Calculated properties

formula; symmetry; system; theory; result
Pt2PdSn; P4/mmm; (111) surface, ending in Pt2PdSn over Pt2PdSn; DFT (r2SCAN); average surface stress (fxx + fyy)/2 (positive in tension) 3.3 N/m
ordered Mg0.5Zn0.5S; P-4m2, #115; (100) surface plane, top layer MgS, then ZnS, from the bulk band edges; hybrid DFT (HSE06); ionization potential 6.67 eV